Relaxed structures from a DFT study of Al(CH3)2 adsorbed on Al/Sc-terminated Al3Sc(111) precovered with 4.3 N(CH3)2 per nm²

They can include metastable forms and reference structures, such as a clean host or a free molecule. Learned potentials proposed many of the starting structures, and made any amorphous part.

A slab (Al49C12H36N5Sc16), relaxed in rev-vdW-DF2 with the first 32 atoms held:
118
Lattice="11.5808 0 0 -5.7904 10.0292 0 0 0 25" pbc="T T F"
Sc 0 0 6
Al 2.895 0 6
Sc 5.79 0 6
Al 8.686 0 6
Al -1.448 2.507 6
Al 1.448 2.507 6
Al 4.343 2.507 6
Al 7.238 2.507 6
Sc -2.895 5.015 6
Al 0 5.015 6
Sc 2.895 5.015 6
Al 5.79 5.015 6
Al -4.343 7.522 6
Al -1.448 7.522 6
Al 1.448 7.522 6
Al 4.343 7.522 6
Al 1.448 0.836 8.364
Al 4.343 0.836 8.364
Al 7.238 0.836 8.364
Al 10.133 0.836 8.364
Sc 0 3.343 8.364
Al 2.895 3.343 8.364
Sc 5.79 3.343 8.364
Al 8.686 3.343 8.364
Al -1.448 5.85 8.364
Al 1.448 5.85 8.364
Al 4.343 5.85 8.364
Al 7.238 5.85 8.364
Sc -2.895 8.358 8.364
Al 0 8.358 8.364
Sc 2.895 8.358 8.364
Al 5.79 8.358 8.364
Al 0.001 1.615 10.726
Sc 8.683 1.638 10.713
Sc 2.957 1.72 10.731
Al 1.424 4.144 10.744
Al 2.883 6.635 10.698
Sc -0.011 6.666 10.706
Sc 5.821 6.722 10.696
Al 5.834 1.674 10.768
Al -1.423 4.156 10.795
Al 4.424 4.168 10.832
Al 7.286 4.2 10.784
Al -2.874 6.689 10.797
Al -4.338 9.193 10.848
Al -1.445 9.203 10.776
Al 1.42 9.17 10.751
Al 4.312 9.179 10.829
Al 4.186 7.374 12.917
Al 2.886 0.016 12.991
Al 1.287 2.396 12.97
Al -1.424 2.561 13.02
Al 5.97 5.082 13.031
Al 7.232 2.555 13.094
Al 0.05 4.958 13.135
Al -1.478 7.544 13.104
Al 1.452 7.52 13.06
Al 8.581 0.002 13.184
Sc 2.883 4.904 13.192
Al 4.492 2.602 13.328
Sc 5.752 0.035 13.395
Sc -2.768 5.03 13.475
Al -4.213 7.551 13.452
Sc 5.62 9.849 13.466
N 3.698 3.544 14.884
N 3.739 9.74 14.879
N 6.619 8.469 15.043
H -0.552 1.23 15.176
H 2.152 2.095 15.189
H 5.331 4.872 15.298
H 4.911 7.229 15.317
N 5.678 0.415 15.444
H 2.806 7.88 15.378
H -3.258 9.711 15.391
C 10.128 0.775 15.665
H 6.498 2.333 15.67
H -1.121 8.624 15.725
H 9.463 1.638 15.829
C 2.841 2.734 15.766
C 4.465 4.41 15.8
Al -0.529 4.61 15.803
N -2.423 5.05 15.789
H 0.58 7.033 15.77
C 2.926 8.896 15.783
C 5.733 7.67 15.901
C -4.094 9.252 15.942
H 1.918 9.315 15.916
H 8.366 3.1 15.977
H -1.994 7.106 16.033
H 3.833 5.226 16.203
C 6.22 1.464 16.276
C -0.691 9.441 16.319
H 1.133 0.036 16.436
H 3.447 2.071 16.412
H 2.233 3.382 16.415
H 7.232 4.399 16.403
H 1.686 5.785 16.369
C 0.635 6.126 16.388
H 6.262 6.838 16.399
C 8.287 4.079 16.459
C -2.55 6.309 16.533
H -3.604 6.607 16.596
H 10.458 0.405 16.65
H 4.849 3.839 16.664
H 5.299 8.292 16.697
H -3.661 8.63 16.743
H 7.122 1.128 16.837
H 0.373 2.271 16.826
H 3.4 8.812 16.773
H 5.492 1.791 17.049
H 0.064 8.999 17.003
H -1.491 9.867 16.961
C -0.209 3.147 17.136
H 0.411 6.408 17.434
H 8.541 3.961 17.533
H -1.133 2.777 17.606
H -2.174 6.216 17.575
H 0.376 3.638 17.935

A slab (Al49C12H36N5Sc16), relaxed in rev-vdW-DF2 with the first 32 atoms held:
118
Lattice="11.5808 0 0 -5.7904 10.0292 0 0 0 25" pbc="T T F"
Sc 0 0 6
Al 2.895 0 6
Sc 5.79 0 6
Al 8.686 0 6
Al -1.448 2.507 6
Al 1.448 2.507 6
Al 4.343 2.507 6
Al 7.238 2.507 6
Sc -2.895 5.015 6
Al 0 5.015 6
Sc 2.895 5.015 6
Al 5.79 5.015 6
Al -4.343 7.522 6
Al -1.448 7.522 6
Al 1.448 7.522 6
Al 4.343 7.522 6
Al 1.448 0.836 8.364
Al 4.343 0.836 8.364
Al 7.238 0.836 8.364
Al 10.133 0.836 8.364
Sc 0 3.343 8.364
Al 2.895 3.343 8.364
Sc 5.79 3.343 8.364
Al 8.686 3.343 8.364
Al -1.448 5.85 8.364
Al 1.448 5.85 8.364
Al 4.343 5.85 8.364
Al 7.238 5.85 8.364
Sc -2.895 8.358 8.364
Al 0 8.358 8.364
Sc 2.895 8.358 8.364
Al 5.79 8.358 8.364
Sc 8.688 1.695 10.679
Al 4.329 4.193 10.729
Al -2.908 6.662 10.743
Sc 0.024 6.689 10.745
Al 2.908 6.674 10.732
Sc 5.79 6.701 10.695
Al 5.811 1.635 10.762
Al 0.003 1.674 10.778
Sc 2.904 1.664 10.758
Al -1.448 4.171 10.779
Al 1.418 4.158 10.789
Al 7.2 4.155 10.828
Al -4.361 9.203 10.781
Al -1.472 9.186 10.849
Al 1.445 9.191 10.826
Al 4.34 9.205 10.757
Al 8.728 0.007 12.949
Al 4.464 2.592 12.949
Al -1.576 7.437 12.981
Al 4.268 7.5 13.028
Al 1.328 2.469 13.084
Al -0.083 4.956 13.081
Al 5.745 4.996 13.064
Al -4.307 7.579 13.084
Al -1.453 2.535 13.159
Al 7.195 2.492 13.227
Al 1.591 7.615 13.232
Al 2.854 0.022 13.306
Sc 2.838 4.968 13.372
Sc 8.613 5.002 13.386
Sc -0.06 9.927 13.449
Sc 5.743 9.974 13.478
N 3.943 0.132 14.932
N 0.838 8.358 14.9
H 7.026 0.445 15.185
H 3.724 2.263 15.174
H 0.107 6.421 15.341
N 2.495 4.636 15.378
H -1.852 8.077 15.364
N 5.624 9.526 15.494
H 4.355 5.62 15.605
H 0.687 3.585 15.653
N 8.37 5.083 15.673
H 6.335 5.692 15.662
H 4.282 7.902 15.664
C 1.413 9.469 15.656
H 1.19 1.082 15.831
C 3.943 1.352 15.761
Al 7.918 3.197 15.817
C 0.614 7.255 15.843
H 2.51 9.413 15.759
C -1.995 9.04 15.872
H -1.119 2.475 15.977
H 7.492 7.009 15.959
H 4.917 1.492 16.249
C 1.511 4.019 16.238
H -1.162 4.807 16.17
C 3.563 5.158 16.215
C 7.281 5.943 16.162
H 1.574 6.88 16.232
H 9.404 1.111 16.311
C 4.909 8.554 16.291
H -2.994 9.024 16.336
C 0.596 0.345 16.394
C 9.506 2.197 16.445
C -2.047 5.335 16.54
H 3.176 1.295 16.553
H -1.827 6.411 16.584
H 0.002 7.572 16.703
H -1.254 9.123 16.686
H 0.964 9.525 16.664
H 4.025 4.359 16.826
H 1.958 3.211 16.855
H 3.2 5.93 16.929
H 5.6 7.908 16.873
H 1.08 4.747 16.96
H 4.253 9.048 17.041
H -4.51 9.781 17.032
H -0.065 0.904 17.082
H 5.562 3.367 17.139
C 6.58 2.988 17.275
H 7.13 5.825 17.254
H 9.598 2.392 17.53
H 6.518 1.937 17.601
H -2.236 5.001 17.581
H 7.024 3.543 18.123

A slab (Al49C12H36N5Sc16), relaxed in rev-vdW-DF2 with the first 32 atoms held:
118
Lattice="11.5808 0 0 -5.7904 10.0292 0 0 0 25" pbc="T T F"
Sc 0 0 6
Al 2.895 0 6
Sc 5.79 0 6
Al 8.686 0 6
Al -1.448 2.507 6
Al 1.448 2.507 6
Al 4.343 2.507 6
Al 7.238 2.507 6
Sc -2.895 5.015 6
Al 0 5.015 6
Sc 2.895 5.015 6
Al 5.79 5.015 6
Al -4.343 7.522 6
Al -1.448 7.522 6
Al 1.448 7.522 6
Al 4.343 7.522 6
Al 1.448 0.836 8.364
Al 4.343 0.836 8.364
Al 7.238 0.836 8.364
Al 10.133 0.836 8.364
Sc 0 3.343 8.364
Al 2.895 3.343 8.364
Sc 5.79 3.343 8.364
Al 8.686 3.343 8.364
Al -1.448 5.85 8.364
Al 1.448 5.85 8.364
Al 4.343 5.85 8.364
Al 7.238 5.85 8.364
Sc -2.895 8.358 8.364
Al 0 8.358 8.364
Sc 2.895 8.358 8.364
Al 5.79 8.358 8.364
Sc 8.708 1.632 10.694
Al -1.444 4.21 10.693
Al 1.45 4.19 10.723
Al 4.315 4.174 10.692
Al 7.27 4.182 10.662
Al -1.443 9.211 10.72
Al 1.389 9.21 10.743
Al 0.032 1.69 10.829
Sc 2.901 1.662 10.82
Al 5.786 1.722 10.793
Sc -0.025 6.701 10.756
Al 2.885 6.742 10.789
Sc 5.769 6.662 10.755
Al -2.914 6.784 10.803
Al -4.417 9.194 10.787
Al 4.34 9.191 10.848
Al 7.319 2.591 12.923
Al -1.456 2.667 12.916
Al 5.83 4.84 12.914
Al -2.883 9.79 12.969
Al -0.014 4.923 13.061
Sc 2.915 5.036 13.111
Sc -2.908 5.072 13.092
Al 1.446 7.709 13.062
Al 7.179 7.536 13.238
Sc 5.704 0.129 13.251
Al 1.547 2.495 13.315
Al 4.416 2.61 13.277
Al 4.299 7.476 13.259
Al 2.858 9.993 13.296
Sc 11.467 0.132 13.481
Al -1.274 7.484 13.611
N 3.973 6.058 14.782
N 4.905 1.572 14.93
H 1.859 5.623 14.949
N 9.606 0.179 15.027
N 0.839 1.672 14.995
H 6.939 0.891 15.059
H 8.567 4.028 15.126
H 6.042 5.996 15.176
H 9.489 2.297 15.263
H -5.118 9.54 15.317
H 2.954 2.131 15.516
H -0.205 3.451 15.512
H 3.88 8.138 15.5
C 6.199 1.538 15.592
C 2.755 5.903 15.567
Al -3.217 6.79 15.639
H 2.248 0.171 15.673
C 1.182 0.448 15.699
H 6.679 2.533 15.678
C 5.089 5.809 15.69
N -1.331 7.361 15.666
H -0.476 5.422 15.777
C 9.419 1.373 15.852
C 0.554 2.775 15.933
C 8.4 4.797 15.912
H -1.67 9.436 15.863
C 3.941 1.973 15.958
H 5.097 4.761 16.044
C 3.696 9.102 15.981
H 1.456 3.379 16.144
H 2.452 6.834 16.079
H 0 8.91 16.212
H 7.423 4.536 16.349
H 2.876 5.111 16.327
C -0.483 6.365 16.338
C -1.069 8.645 16.325
H 8.445 1.367 16.373
H 4.25 2.925 16.436
H 0.546 6.746 16.411
H 2.69 9.08 16.455
H 6.101 1.11 16.609
H 10.178 1.407 16.648
H 5.043 6.471 16.574
H -2.417 4.577 16.678
H 0.864 0.494 16.753
H 3.862 1.223 16.769
H 4.433 9.213 16.801
H 0.185 2.402 16.9
H 6.459 8.004 17.046
C -4.104 7.631 17.226
H -0.836 6.167 17.369
H -1.296 8.599 17.407
H -3.523 8.467 17.646
H 7.398 6.864 18.017

A slab (Al49C12H36N5Sc16), relaxed in rev-vdW-DF2 with the first 32 atoms held:
118
Lattice="11.5808 0 0 -5.7904 10.0292 0 0 0 25" pbc="T T F"
Sc 0 0 6
Al 2.895 0 6
Sc 5.79 0 6
Al 8.686 0 6
Al -1.448 2.507 6
Al 1.448 2.507 6
Al 4.343 2.507 6
Al 7.238 2.507 6
Sc -2.895 5.015 6
Al 0 5.015 6
Sc 2.895 5.015 6
Al 5.79 5.015 6
Al -4.343 7.522 6
Al -1.448 7.522 6
Al 1.448 7.522 6
Al 4.343 7.522 6
Al 1.448 0.836 8.364
Al 4.343 0.836 8.364
Al 7.238 0.836 8.364
Al 10.133 0.836 8.364
Sc 0 3.343 8.364
Al 2.895 3.343 8.364
Sc 5.79 3.343 8.364
Al 8.686 3.343 8.364
Al -1.448 5.85 8.364
Al 1.448 5.85 8.364
Al 4.343 5.85 8.364
Al 7.238 5.85 8.364
Sc -2.895 8.358 8.364
Al 0 8.358 8.364
Sc 2.895 8.358 8.364
Al 5.79 8.358 8.364
Al 0.001 1.616 10.726
Sc 8.683 1.64 10.712
Sc 2.957 1.722 10.732
Al 1.424 4.146 10.745
Al 2.883 6.638 10.7
Sc -0.011 6.668 10.706
Sc 5.82 6.724 10.696
Al 5.833 1.677 10.769
Al -1.423 4.159 10.793
Al 4.423 4.17 10.832
Al 7.286 4.203 10.784
Al -2.874 6.692 10.796
Al -4.339 9.195 10.848
Al -1.445 9.205 10.775
Al 1.42 9.172 10.75
Al 4.311 9.181 10.828
Al 4.186 7.38 12.918
Al 2.884 0.018 12.992
Al 1.286 2.4 12.971
Al -1.426 2.566 13.015
Al 5.971 5.086 13.032
Al 7.236 2.561 13.094
Al 0.051 4.961 13.139
Al 1.451 7.523 13.062
Al -1.479 7.551 13.1
Al 8.579 0.005 13.179
Sc 2.883 4.908 13.192
Al 4.493 2.607 13.332
Sc 5.75 0.042 13.394
Sc -2.767 5.035 13.47
Al -4.218 7.558 13.459
Sc 5.616 9.856 13.466
N 3.698 3.554 14.886
N 3.732 9.755 14.877
N 6.613 8.481 15.05
H -0.552 1.237 15.177
H 2.157 2.101 15.193
H 5.326 4.889 15.298
H 4.91 7.237 15.326
N 5.681 0.446 15.44
H 2.813 7.891 15.385
H -3.27 9.733 15.394
C 10.114 0.798 15.657
H 6.53 2.354 15.655
H -1.146 8.674 15.733
H 9.455 1.671 15.791
C 2.84 2.747 15.768
C 4.462 4.425 15.8
Al -0.526 4.636 15.811
N -2.42 5.072 15.783
H 0.575 7.062 15.787
C 2.917 8.912 15.781
C 5.722 7.693 15.912
C -4.106 9.275 15.945
H 1.903 9.321 15.899
H 8.377 3.127 16.043
H -1.975 7.13 15.968
H 3.825 5.239 16.199
C 6.24 1.491 16.266
C -0.702 9.486 16.321
H 1.115 0.061 16.43
H 3.445 2.091 16.424
H 2.225 3.397 16.409
H 7.233 4.437 16.406
H 1.68 5.818 16.399
C 0.627 6.155 16.406
H 6.25 6.874 16.435
C 8.289 4.125 16.483
C -2.555 6.357 16.478
H -3.606 6.668 16.494
H 10.423 0.443 16.654
H 4.847 3.858 16.666
H 5.275 8.328 16.691
H 7.137 1.145 16.828
H 0.363 2.287 16.825
H -3.674 8.662 16.754
H 3.381 8.843 16.777
H 5.517 1.833 17.037
H 0.046 9.037 17.007
H -1.495 9.929 16.961
C -0.213 3.167 17.137
H 0.391 6.437 17.45
H -2.212 6.297 17.534
H -1.14 2.802 17.604
H 8.536 4.052 17.562
H 0.376 3.65 17.938

A slab (Al49C12H36N5Sc16), relaxed in rev-vdW-DF2 with the first 32 atoms held:
118
Lattice="11.5808 0 0 -5.7904 10.0292 0 0 0 25" pbc="T T F"
Sc 0 0 6
Al 2.895 0 6
Sc 5.79 0 6
Al 8.686 0 6
Al -1.448 2.507 6
Al 1.448 2.507 6
Al 4.343 2.507 6
Al 7.238 2.507 6
Sc -2.895 5.015 6
Al 0 5.015 6
Sc 2.895 5.015 6
Al 5.79 5.015 6
Al -4.343 7.522 6
Al -1.448 7.522 6
Al 1.448 7.522 6
Al 4.343 7.522 6
Al 1.448 0.836 8.364
Al 4.343 0.836 8.364
Al 7.238 0.836 8.364
Al 10.133 0.836 8.364
Sc 0 3.343 8.364
Al 2.895 3.343 8.364
Sc 5.79 3.343 8.364
Al 8.686 3.343 8.364
Al -1.448 5.85 8.364
Al 1.448 5.85 8.364
Al 4.343 5.85 8.364
Al 7.238 5.85 8.364
Sc -2.895 8.358 8.364
Al 0 8.358 8.364
Sc 2.895 8.358 8.364
Al 5.79 8.358 8.364
Sc 2.95 1.723 10.681
Al 5.822 1.673 10.709
Al -1.426 4.186 10.714
Al -2.869 6.677 10.685
Sc 5.837 6.73 10.717
Al -1.43 9.233 10.723
Al 1.463 9.202 10.712
Al 4.376 9.213 10.741
Al 0.008 1.667 10.792
Sc 8.714 1.702 10.77
Al 1.491 4.209 10.758
Al 7.243 4.193 10.772
Al 2.914 6.66 10.766
Al 4.378 4.201 10.862
Sc 0.035 6.718 10.859
Al -4.305 9.209 10.853
Al 1.385 2.48 12.921
Al 2.843 9.887 12.91
Al 2.961 0.082 13.012
Al -0.063 4.81 13.019
Al 4.184 7.49 12.958
Al -1.649 7.605 12.962
Al 7.179 2.53 13.121
Sc -2.878 5.013 13.129
Al 5.862 5.06 13.056
Sc 0.016 9.986 13.171
Al 4.434 2.516 13.348
Al -4.307 7.548 13.334
Sc 5.766 9.999 13.435
Al 10.067 2.459 13.456
Sc 2.871 4.957 13.542
Al 1.405 7.534 13.851
N 10.709 1.368 15.047
N 3.702 3.333 15.029
N 6.624 8.431 14.995
N 0.338 8.764 15.043
H -2.516 6.14 15.115
H 7.161 0.598 15.182
H 5.081 7 15.221
H 2.343 1.722 15.265
N 1.961 6.237 15.268
H 3.564 9.773 15.284
H 0.521 2.904 15.432
Al 7.965 3.57 15.425
H 0.261 4.958 15.42
H -0.926 7.112 15.447
H -3.253 9.648 15.394
H 5.124 4.87 15.457
C -2.765 5.335 15.836
C 5.815 7.543 15.832
H 3.269 7.83 15.75
C 0.8 9.916 15.812
C 9.84 0.53 15.882
C 3.074 2.294 15.852
C 4.613 4.024 15.946
C -0.597 8.051 15.908
C -4.013 9.059 15.928
C -0.162 2.248 15.98
C 1.08 5.355 16.043
H -1.487 8.664 16.117
H 5.728 0.437 16.238
H 3.83 1.582 16.243
H 5.386 3.337 16.339
C 2.717 7.027 16.251
H 9.05 1.111 16.386
H -1.842 5.099 16.392
H 6.442 6.794 16.353
H 1.639 4.496 16.454
H -3.487 8.297 16.536
H -0.862 2.882 16.561
H 8.119 5.806 16.55
H 5.273 8.106 16.612
H -4.544 9.728 16.632
H 10.437 0.039 16.674
H 0.425 1.661 16.711
H 2.557 2.73 16.727
H 1.461 9.632 16.655
H 4.057 4.416 16.82
H 3.442 6.418 16.819
H 0.619 5.878 16.901
H -0.131 7.805 16.883
H 2.034 7.49 16.989
C 7.631 2.899 17.277
H 7.088 1.953 17.4
H 8.598 2.802 17.799
H 7.068 3.681 17.815

A slab (Al49C12H36N5Sc16), relaxed in rev-vdW-DF2 with the first 32 atoms held:
118
Lattice="11.5808 0 0 -5.7904 10.0292 0 0 0 25" pbc="T T F"
Sc 0 0 6
Al 2.895 0 6
Sc 5.79 0 6
Al 8.686 0 6
Al -1.448 2.507 6
Al 1.448 2.507 6
Al 4.343 2.507 6
Al 7.238 2.507 6
Sc -2.895 5.015 6
Al 0 5.015 6
Sc 2.895 5.015 6
Al 5.79 5.015 6
Al -4.343 7.522 6
Al -1.448 7.522 6
Al 1.448 7.522 6
Al 4.343 7.522 6
Al 1.448 0.836 8.364
Al 4.343 0.836 8.364
Al 7.238 0.836 8.364
Al 10.133 0.836 8.364
Sc 0 3.343 8.364
Al 2.895 3.343 8.364
Sc 5.79 3.343 8.364
Al 8.686 3.343 8.364
Al -1.448 5.85 8.364
Al 1.448 5.85 8.364
Al 4.343 5.85 8.364
Al 7.238 5.85 8.364
Sc -2.895 8.358 8.364
Al 0 8.358 8.364
Sc 2.895 8.358 8.364
Al 5.79 8.358 8.364
Sc 8.735 1.711 10.645
Al -1.438 4.223 10.745
Al 4.28 4.184 10.713
Al 7.275 4.163 10.718
Sc 0.05 6.708 10.73
Al -4.36 9.203 10.703
Al -1.391 9.226 10.731
Al 4.363 9.226 10.732
Sc 2.894 1.665 10.818
Al 0.015 1.758 10.832
Al 1.473 4.197 10.804
Al -2.912 6.731 10.751
Al 2.924 6.695 10.75
Sc 5.804 6.665 10.774
Al 1.478 9.224 10.834
Al 5.793 1.707 10.873
Al 5.704 4.771 12.927
Al -1.499 7.553 12.895
Al 8.759 0.064 12.974
Al 7.327 2.574 13.032
Al 4.272 7.61 13.008
Al -3 9.835 13.001
Al -0.071 4.964 13.055
Sc 11.561 0.012 13.164
Sc 8.597 5.124 13.174
Al 1.542 7.616 13.248
Al 1.4 2.485 13.312
Al 7.131 7.532 13.32
Sc 5.784 0.007 13.446
Al 4.265 2.473 13.393
Sc 2.88 5.058 13.444
Al 10.051 2.608 13.674
N 7.718 6.467 14.901
N 0.725 8.387 14.887
N 4.88 1.477 15.011
H 5.211 8.927 15.041
H 7.329 0.315 15.154
H 5.898 5.349 15.201
H -0.472 6.68 15.241
H 3.167 0.218 15.312
H -2.325 7.885 15.291
H 6.469 2.848 15.373
N 3.042 5.508 15.467
Al 0.329 1.549 15.723
N -1.295 2.66 15.712
H 3.992 7.383 15.685
C 1.469 9.362 15.68
H 2.193 3.601 15.799
H -0.156 4.454 15.772
C 6.737 5.79 15.766
C -3.037 7.251 15.834
C 0.156 7.387 15.8
C 5.555 9.651 15.811
C 3.908 0.801 15.886
C 5.679 2.316 15.922
H 2.515 9.066 15.875
H 8.893 1.117 16.065
H -1.9 4.665 16.088
C -1.031 4.002 16.258
H 7.213 4.979 16.35
C 3.562 6.574 16.291
H 0.945 6.805 16.302
H -5.192 9.152 16.328
H 5.049 3.07 16.43
C 2.573 4.468 16.36
H 3.353 1.526 16.503
C 9.18 2.084 16.487
H 8.304 2.753 16.465
H 6.305 6.505 16.489
H -2.472 6.594 16.519
H -3.665 7.909 16.465
H 4.717 9.693 16.531
H 4.421 0.101 16.576
H -0.465 7.872 16.574
H 0.966 9.546 16.646
H 6.155 1.701 16.708
H 3.381 4.106 17.033
H 1.758 4.827 17.027
H 4.35 6.204 16.978
H 2.782 7.011 16.952
H -0.84 3.95 17.346
H 9.468 1.936 17.546
C 1.072 1.745 17.571
H 1.714 0.887 17.829
H 1.61 2.66 17.847
H 0.194 1.677 18.241

A slab (Al48C10H30N5Sc16), relaxed in rev-vdW-DF2 with the first 32 atoms held:
109
Lattice="11.5808 0 0 -5.7904 10.0292 0 0 0 25" pbc="T T F"
Sc 0 0 6
Al 2.895 0 6
Sc 5.79 0 6
Al 8.686 0 6
Al -1.448 2.507 6
Al 1.448 2.507 6
Al 4.343 2.507 6
Al 7.238 2.507 6
Sc -2.895 5.015 6
Al 0 5.015 6
Sc 2.895 5.015 6
Al 5.79 5.015 6
Al -4.343 7.522 6
Al -1.448 7.522 6
Al 1.448 7.522 6
Al 4.343 7.522 6
Al 1.448 0.836 8.364
Al 4.343 0.836 8.364
Al 7.238 0.836 8.364
Al 10.133 0.836 8.364
Sc 0 3.343 8.364
Al 2.895 3.343 8.364
Sc 5.79 3.343 8.364
Al 8.686 3.343 8.364
Al -1.448 5.85 8.364
Al 1.448 5.85 8.364
Al 4.343 5.85 8.364
Al 7.238 5.85 8.364
Sc -2.895 8.358 8.364
Al 0 8.358 8.364
Sc 2.895 8.358 8.364
Al 5.79 8.358 8.364
Al 0.028 1.726 10.714
Sc 8.75 1.714 10.687
Al 4.297 4.199 10.708
Al 7.272 4.179 10.736
Al -4.333 9.188 10.674
Al -1.383 9.221 10.735
Al 4.337 9.187 10.708
Sc 2.917 1.67 10.787
Al -1.43 4.225 10.762
Al 1.453 4.187 10.811
Al -2.9 6.734 10.778
Sc 0.056 6.707 10.761
Al 2.925 6.694 10.781
Sc 5.808 6.685 10.788
Al 1.471 9.223 10.837
Al 5.805 1.715 10.88
Al -1.488 7.563 12.947
Al 8.772 0.032 12.956
Sc 11.567 0.005 12.966
Al 7.311 2.586 13.031
Al 5.672 4.817 12.951
Al -3.009 9.844 13
Al 1.324 2.477 13.111
Al -0.142 4.95 13.13
Sc 8.578 5.128 13.235
Al 4.304 7.608 13.153
Al 1.564 7.633 13.324
Al 4.302 2.499 13.383
Sc 2.797 4.999 13.43
Al 7.091 7.571 13.436
Sc 5.785 0.01 13.471
Al 10.092 2.526 13.733
N 4.838 1.474 15.012
N 7.703 6.439 14.965
N 0.908 8.536 14.973
H 7.993 0.204 15.306
H 2.964 0.446 15.273
H 5.963 5.214 15.251
H -0.382 6.879 15.337
H 6.609 2.608 15.43
H -2.34 7.858 15.357
H 10.996 0.346 15.52
N 2.453 4.894 15.466
N 9.982 2.208 15.564
H 0.854 3.522 15.693
H 3.975 6.339 15.738
C 6.678 5.824 15.826
C 1.855 9.309 15.805
C 3.756 0.938 15.862
C 5.723 2.204 15.944
C -3.043 7.215 15.9
C 0.221 7.613 15.891
H 8.949 3.989 15.973
H 2.756 8.723 16.065
C 10.678 1.133 16.234
C 1.527 4.147 16.297
C 3.34 5.658 16.328
H 3.27 1.742 16.447
H 5.188 3.048 16.422
H 6.103 6.596 16.373
C 9.441 3.158 16.508
H 0.952 7.048 16.496
H -3.672 7.87 16.538
H 4.155 0.193 16.577
H 7.146 5.161 16.577
H -2.466 6.545 16.565
H -0.44 8.162 16.587
H 6.075 1.534 16.749
H 1.36 9.615 16.744
H 0.009 1.475 16.773
H 0.898 4.825 16.915
H 4.004 4.999 16.928
H 10.033 0.625 16.983
H 2.065 3.489 17.014
H 2.776 6.279 17.056
H 8.683 2.698 17.181
H -1.358 3.603 17.162
